Calculated properties

With transition-state theory on optB88-vdW//r2SCAN+rVV10 (no better than guessing on published processes), we obtain for the initial uptake of bis(cyclopentadienyl)ruthenium after the inhibitor butylphosphonic acid (100 Pa; a full layer wherever it stays) on bare Cu(111) vs. methylated a-SiO2 as a SiOCH model (2.8 nm⁻² Si-CH3, 1.4 nm⁻² OH) (precursor supplied at 10 Pa) (remark: r2SCAN+rVV10 missed its lab check on sticking probabilities; first steps on ideal surfaces, not a film's selectivity; one patch of a glass that a learned potential made; the slab may have a lower form; this approach missed its lab check on selectivity; uptake on Cu(111) is rough) a log10 of the uptake rate ratio of Cu(111) to SiOCH at 150 °C of -22.4, a log10 of the uptake rate ratio of Cu(111) to SiOCH at 250 °C of -18.0 and a log10 of the uptake rate ratio of Cu(111) to SiOCH at 350 °C of -15.0.